DFT results

According to r2SCAN meta-GGA, ZnHf₂O₅ (Cmc2₁) has a crystallographic density D_x of 9.43 g/cm3.

At the r2SCAN meta-GGA level, TaVFe₄ (F-43m) shows a crystallographic density D_x of 9.78 g/cm3, a signed distance to the hull of all other phases (positive above) of 100 meV atom⁻¹, a cohesive energy of 5.23 eV atom⁻¹ and an electronic density of states at the Fermi level N(E_F) of 0.89 per eV per atom.

According to r2SCAN meta-GGA, Sn5Ge4 (P-3) has a crystallographic density D_x of 5.51 g/cm3, a signed distance to the hull of all other phases (positive above) of 55 meV atom⁻¹, a cohesive energy of 3.48 eV atom⁻¹ and an electronic density of states at the Fermi level N(E_F) of 0.18 per eV per atom.

According to r2SCAN meta-GGA, Zr4TaNbN6 (Pm) has a crystallographic density D_x of 8.66 g/cm3, a signed distance to the hull of all other phases (positive above) of 65 meV atom⁻¹, a cohesive energy of 7.18 eV atom⁻¹ and an electronic density of states at the Fermi level N(E_F) of 0.06 per eV per atom.

According to r2SCAN meta-GGA, Nb₇Mn₄Pd₂ (C2/m) has a crystallographic density D_x of 8.51 g/cm3, a signed distance to the hull of all other phases (positive above) of 82 meV atom⁻¹, a cohesive energy of 5.18 eV atom⁻¹ and an electronic density of states at the Fermi level N(E_F) of 0.71 per eV per atom.

According to r²SCAN+rVV10, CrTi3Se6S2 (R-3m) has a crystallographic density D_x of 4.83 g/cm3, a signed distance to the hull of all other phases (positive above) of 50 meV atom⁻¹, a cohesive energy of 4.57 eV atom⁻¹ and an electronic density of states at the Fermi level N(E_F) of 0.37 per eV per atom.

At the r²SCAN+rVV10 level, ScNbOSe₃ (P-1) shows a crystallographic density D_x of 5.28 g/cm3, a signed distance to the hull of all other phases (positive above) of 113 meV atom⁻¹, a cohesive energy of 5.43 eV atom⁻¹ and an electronic density of states at the Fermi level N(E_F) of 0.13 per eV per atom.

According to r²SCAN+rVV10, Ge₂TaSe₄ (P-6m2) has a crystallographic density D_x of 6.24 g/cm3, a signed distance to the hull of all other phases (positive above) of 60 meV atom⁻¹, a cohesive energy of 4.38 eV atom⁻¹ and an electronic density of states at the Fermi level N(E_F) of 0.22 per eV per atom.

At the r2SCAN meta-GGA level, HfNbFe₃Rh (P6₃mc) shows a crystallographic density D_x of 10.30 g/cm3, a signed distance to the hull of all other phases (positive above) of 91 meV atom⁻¹, a cohesive energy of 5.61 eV atom⁻¹ and an electronic density of states at the Fermi level N(E_F) of 0.54 per eV per atom.

According to r2SCAN meta-GGA, BeGeO3 (R-3c) has a crystallographic density D_x of 5.20 g/cm3, a signed distance to the hull of all other phases (positive above) of 140 meV atom⁻¹ and a cohesive energy of 5.39 eV atom⁻¹.

At the r²SCAN+U+rVV10 level, CaMnAl₂O₆ (P2₁/c) shows a crystallographic density D_x of 4.19 g/cm3 and a signed distance to the hull of all other phases (positive above) of 4 meV atom⁻¹.

At the r2SCAN meta-GGA level, BaCoO2 (C2) shows a crystallographic density D_x of 5.73 g/cm3, a signed distance to the hull of all other phases (positive above) of 21 meV atom⁻¹ and a cohesive energy of 5.11 eV atom⁻¹.

At the r2SCAN meta-GGA level, La2MnIrN4 (I41/acd) shows a crystallographic density D_x of 8.38 g/cm3, a signed distance to the hull of all other phases (positive above) of 58 meV atom⁻¹, a cohesive energy of 5.63 eV atom⁻¹ and an electronic density of states at the Fermi level N(E_F) of 0.18 per eV per atom.

At the r²SCAN+U level, MgCrP₄O₁₂ (C2/c) shows a crystallographic density D_x of 2.99 g/cm3 and a signed distance to the hull of all other phases (positive above) of 35 meV atom⁻¹.

According to r²SCAN+rVV10, MoGe₂P₆ (P-1) has a crystallographic density D_x of 4.54 g/cm3, a signed distance to the hull of all other phases (positive above) of 79 meV atom⁻¹ and a cohesive energy of 4.09 eV atom⁻¹.

At the r²SCAN+rVV10 level, K4HgP2 (R-3m) shows a crystallographic density D_x of 2.85 g/cm3, a signed distance to the hull of all other phases (positive above) of -52 meV atom⁻¹ and a cohesive energy of 2.13 eV atom⁻¹.

According to GGA-PBEsol, MnRhAl2 (I4/mmm) has a crystallographic density D_x of 6.72 g/cm3 and an electronic density of states at the Fermi level N(E_F) of 0.58 per eV per atom.

According to r2SCAN meta-GGA, PrZn₃MnN₄ (P1) has a crystallographic density D_x of 6.66 g/cm3.

At the r2SCAN meta-GGA level, MgFe₃Al₂ (P-3m1) (no spin) shows a crystallographic density D_x of 5.53 g/cm3, a cohesive energy of 3.41 eV atom⁻¹ and an electronic density of states at the Fermi level N(E_F) of 2.029 per eV per atom.

According to r2SCAN meta-GGA, TiV₄W₃ (P-4m2) has a crystallographic density D_x of 11.29 g/cm3, a cohesive energy of 5.93 eV atom⁻¹ and an electronic density of states at the Fermi level N(E_F) of 1.014 per eV per atom.

According to r²SCAN+rVV10, SnSiTe₃ (P-31m) has a crystallographic density D_x of 5.59 g/cm3, a cohesive energy of 3.35 eV atom⁻¹ and an electronic density of states at the Fermi level N(E_F) of 0.402 per eV per atom.

According to r2SCAN meta-GGA, Mn₇Sn (Amm2) has a crystallographic density D_x of 6.59 g/cm3, a signed distance to the hull of all other phases (positive above) of 28 meV atom⁻¹, a cohesive energy of 3.23 eV atom⁻¹ and an electronic density of states at the Fermi level N(E_F) of 0.52 per eV per atom.

According to r2SCAN meta-GGA, Cr₅S₆ (C2/m) has a crystallographic density D_x of 4.05 g/cm3, a signed distance to the hull of all other phases (positive above) of 7 meV atom⁻¹, a cohesive energy of 4.17 eV atom⁻¹ and an electronic density of states at the Fermi level N(E_F) of 0.32 per eV per atom. As measured, Cr5S6 (trigonal, P-31c) has a density of 4.26 g/cm³.

At the r²SCAN+rVV10 level, ZnAl₂TaS₆ (I4₁md) shows a crystallographic density D_x of 4.34 g/cm3, a signed distance to the hull of all other phases (positive above) of 84 meV atom⁻¹ and a cohesive energy of 4.73 eV atom⁻¹.